Calculated properties

With PBE0-D3(BJ)/SMD//B3LYP-D4, we obtain for the aqueous cleavage of the Al-O bond of AlCl2(H2O)-OAl(OH)2(H2O) (a cluster model of Al2O3) by HCl (3 further explicit waters, etchant at 1 mol/L, its parts already together, a path on which the metal first binds the new group) (remark: this method missed its lab check; the metal has fewer neighbors than in many solids, so may react far more easily than its film; the metal may hold too few waters; ωB97M-V's barriers on metals are below measured ones; forms with a further bridge, which can be much lower, were left out) a largest free energy barrier at 25 °C measured from the reactants or any preceding minimum of 68.0 kJ/mol and a decadic logarithm of the Eyring–Polanyi rate per bond in s⁻¹ at 25 °C with the pre-formed etchant complex at 1 mol dm⁻³ of 0.9.
With DLPNO-CCSD(T)/CBS//B3LYP-D4 plus ωB97M-V/SMD solvation, we obtain for the aqueous Si-Si cleavage reaction between HF and the Si(SiH₃)(OH)₂-SiH₃ cluster model of silicon (etchant 1 mol dm⁻³, 1 additional explicit solvent water, associative mechanism) (remark: this method missed its lab check) a largest free energy barrier at 25 °C measured from the reactants or any preceding minimum of 101.5 kJ/mol and a log10 of the Eyring rate constant per bond (s⁻¹) at 25 °C and 1 M etchant of -5.0.
Calculations on the aqueous cleavage of the Ge-Si bond of GeH3-SiH3 (a cluster model of SiGe) by NH2O⁻ (3 further explicit waters, etchant at 1 mol/L, direct path with no adduct) with ωB97M-V/SMD//B3LYP-D4 (remark: this method missed its lab check; ωB97M-V's barriers for Ge and SiGe are far above those from measured etch rates) yield a largest free energy barrier at 25 °C measured from the reactants or any preceding minimum of 119.7 kJ/mol, a log10 of the Eyring rate constant per bond (s⁻¹) at 25 °C and 1 M etchant of -8.2 and a log k2 (Eyring, per bond, k2 in M⁻¹ s⁻¹, 25 °C, infinite dilution) of -8.2.
With PBE0-D3(BJ)/SMD//B3LYP-D4, we obtain for the aqueous cleavage of the Si-N bond of SiF3-N(CH3)SiH3 (a cluster model of SiCN) by H3PO4 (3 further explicit waters, etchant at 1 mol/L, associative path) (remark: this method missed its lab check; rough, as its top isn't a saddle; ωB97M-V's Si-N barriers are far below those from measured etch rates) a largest free energy barrier at 25 °C measured from the reactants or any preceding minimum of 41.9 kJ/mol and a log10 of the Eyring rate constant per bond (s⁻¹) at 25 °C and 1 M etchant of 5.4.